{"compound": "Hf2CsSe4", "space_group": "P2/m, No. 10", "system": "no spin", "method": "DFT-PBE", "heat of formation [eV atom⁻¹]": -1.38}
{"compound": "Hf2NiBe3", "space_group": "R-3m", "method": "DFT-r2SCAN", "heat of formation [eV atom⁻¹]": -0.22}